Calculated properties

r²SCAN+rVV10 predicts that the (11-20) face of ScRu2CoGa4 (R-3m) (film 6.4 angstroms in thickness) (remark: doubtful: it includes the strain energy of another functional's geometry) has a surface energy of 1.79 J/m2. HSE06 gives the (110) face of Cs2TaF2Br4 (C2/m) (film 18.3 angstroms in thickness) (remark: doubtful: it includes the strain energy of another functional's geometry) a surface energy of 0.05 J/m2. PBEsol gives the (110) face of Ta2Sn (I4/mmm) (film 10.0 angstroms in thickness) a surface energy of 1.83 J/m2. EAM (force field) predicts that the (010) surface of Ta5W (Cmmm) (6.9 Å film) has a surface energy of 1.99 J/m2.